First-principles data

We ran RPBE on nitrogen at a Σ5 coincidence-site-lattice symmetric tilt boundary in fcc Rh, (310) plane and [001] tilt axis (1.09 solute atoms per nm²) (remark: the same calculation in r2SCAN missed its lab check) and found that its minimum segregation energy over all sites, relative to the most stable bulk Rh site (negative if bound) is -1.18 eV.